Simulation summary

3C-SiC (F-43m), V on Si's site, charge +1, no free-carrier scattering
functional: r2SCAN + T-matrix and Boltzmann transport
remark: this method missed its lab check on dopants that give free carriers; the defect's scattering is probably a little low; may not be converged in the phonon mesh
κ_lat(300 K) at a defect concentration of 1×10¹⁷ cm⁻³: 504 W/(m K)
kL (300 K, defect conc. 1e18 cm⁻³): 497 W/(m K)
lattice heat conductivity for 1 × 10¹⁹ defects per cubic centimeter at 300 K: 444 W/(m K)
κL at 300 K with 1 × 10²⁰ defects/cm³: 289 W/(m K)
lattice part of the thermal conductivity at 300 K with 1 × 10²¹ defects per cm³: 135 W/(m K)

c-boron phosphide, point defect Ru_B, q = +1, n_def = 1 × 10²⁰ cm⁻³, no scattering by free carriers
functional: PBEsol (partly with r2SCAN force constants) + T-matrix and Boltzmann transport
remark: the same calculation in r2SCAN missed its lab check on dopants that give free carriers; from a small supercell, whose images affect the defect strongly
lattice thermal conductivity at 300 K with defect scattering from the mass difference only: 148 W/(m K)
κ_lat at 300 K with the defect modeled as a pure force-constant perturbation: 277 W/(m K)

monoclinic hafnia, oxygen vacancies, 1×10²⁰ cm⁻³ of +2 charged defects on 4-coordinated O sites, excluding scattering by free electrons and holes, mean over crystal directions
functional: r2SCAN + T-matrix and Boltzmann transport
remark: this method missed its lab check on dopants that give free carriers; the defect's scattering is probably a little low; the host's anharmonic force constants fit less well than usual; a lower structure may have been missed; this charge state may not be the stable one
κL (300 K, boundary MFP 20 nm): 4.55 W/(m K)
κL (300 K, boundary MFP 100 nm): 6.71 W/(m K)
κL (300 K, boundary MFP 1000 nm): 9.22 W/(m K)

zinc-blende indium phosphide, point defect C_In, q = +1, n_def = 1 × 10²⁰ cm⁻³, no scattering by free carriers
functional: r2SCAN + T-matrix and Boltzmann transport
remark: this method missed its lab check on dopants that give free carriers; the defect's scattering is probably a little low
κ_lat at 300 K with the defect modeled as a pure force-constant perturbation: 28.6 W/(m K)

3C-gallium phosphide, point defect Sb_Ga, q = +2, n_def = 1 × 10²⁰ cm⁻³, no scattering by free carriers
functional: r2SCAN + T-matrix and Boltzmann transport
remark: this method missed its lab check on dopants that give free carriers
lattice thermal conductivity at 300 K with defect scattering from the mass difference only: 56.8 W/(m K)

c-boron nitride, point defect Hf_B, q = +1, n_def = 1 × 10²⁰ cm⁻³, no scattering by free carriers
functional: HSE06 (partly with r2SCAN force constants) + T-matrix and Boltzmann transport
remark: the same calculation in r2SCAN missed its lab check on dopants that give free carriers; the defect's scattering is probably a little low; from a small supercell, whose images affect the defect strongly
κ_lat at 300 K with the defect modeled as a pure force-constant perturbation: 330 W/(m K)

cubic magnesium oxide (Fm-3m), point defect B_Mg, B relaxes away from the ideal site, net defect charge -1, phonon scattering by carriers not included
functional: HSE06 (partly with r2SCAN force constants) + T-matrix and Boltzmann transport
remark: the same calculation in r2SCAN missed its lab check on dopants that give free carriers; the defect's scattering is probably a little low
κ_lat(300 K) at a defect concentration of 1×10¹⁷ cm⁻³: 54.8 W/(m K)
kL (300 K, defect conc. 1e18 cm⁻³): 54.5 W/(m K)
lattice heat conductivity for 1 × 10¹⁹ defects per cubic centimeter at 300 K: 51.5 W/(m K)
κL at 300 K with 1 × 10²⁰ defects/cm³: 37.1 W/(m K)
lattice part of the thermal conductivity at 300 K with 1 × 10²¹ defects per cm³: 16.1 W/(m K)

α-gallium nitride, point defect As_N, neutral defects, 1 × 10²⁰ cm⁻³, directionally averaged
functional: PBEsol (partly with r2SCAN force constants) + T-matrix and Boltzmann transport
remark: the same calculation in r2SCAN missed its lab check
lattice thermal conductivity at 300 K with defect scattering from the mass difference only: 161 W/(m K)
κ_lat at 300 K with the defect modeled as a pure force-constant perturbation: 143 W/(m K)

ZnInGaO4 (R3m), As on In's site, ordered model, charge +2, no free-carrier scattering, 1e20 defects/cm³, averaged over directions
functional: HSE06 (partly with r2SCAN force constants) + T-matrix and Boltzmann transport
remark: the same calculation in r2SCAN missed its lab check on dopants that give free carriers; the defect's scattering is probably a little low; the real, disordered material conducts heat much less well
κ_lat at 300 K with the defect modeled as a pure force-constant perturbation: 22.0 W/(m K)

cubic carbon (Fd-3m), point defect S_C, q = +2, n_def = 1 × 10²⁰ cm⁻³, no scattering by free carriers
functional: HSE06 (partly with r2SCAN force constants) + T-matrix and Boltzmann transport
remark: the same calculation in r2SCAN missed its lab check on dopants that give free carriers; from a small supercell, whose images affect the defect strongly
κL (300 K, boundary MFP 20 nm): 67.3 W/(m K)
κL (300 K, boundary MFP 100 nm): 200 W/(m K)
κL (300 K, boundary MFP 1000 nm): 493 W/(m K)

silicon-I, point defect Zn_i, net charge +1, 1 unpaired e⁻, 1E20 defects/cc, free-carrier scattering omitted
functional: HSE06 (partly with r2SCAN force constants) + T-matrix and Boltzmann transport
remark: the same calculation in r2SCAN missed its lab check on dopants that give free carriers; leaves out scattering by the defect's spin or reorientation
lattice thermal conductivity κL at 300 K with the defect modeled as a massless force-constant perturbation: 135 W/(m K)

zinc-blende gallium arsenide (F-43m), point defect K_Ga, off-centre K configuration, q = -2, n_def = 1 × 10^20 cm^-3, phonon–electron scattering omitted
functional: HSE06 (partly with r2SCAN force constants) + T-matrix and Boltzmann transport
remark: the same calculation in r2SCAN missed its lab check on dopants that give free carriers; the defect's scattering is probably a little low; from a small supercell, whose images affect the defect strongly; rough, as an atom is too loosely held to be harmonic
κL (300 K, boundary MFP 20 nm): 4.85 W/(m K)
κL (300 K, boundary MFP 100 nm): 8.12 W/(m K)
κL (300 K, boundary MFP 1000 nm): 11.7 W/(m K)